DFT results

We ran vdW-DF-cx on CrTa2Ba3O9 (P-3m1) and found that its N(E) within ~0.4 eV of EF is 0.147 states/eV per atom, its spin polarization near the Fermi level is -67.71 % and its maximum spin magnetic moment on a single atom is 2.254 μ_B.